[B3LYP-D4/C-PCM] the first transition state in the aqueous cleavage of the Ta-N bond of TaO(OH)2-NHTaO(OH)2 (a cluster model of the oxidised surface of a nitride of Ta) by HF, 3 further explicit waters, etchant at 1 mol/L, a path on which the metal first binds the new group; at this point: Ta-F forms and H transfer: Ta(central)–N(leaving) bond length = 2.254 Å, magnitude of the unstable-mode frequency = 82 cm^-1, angle of the bond being formed to the leaving-group bond = 94 deg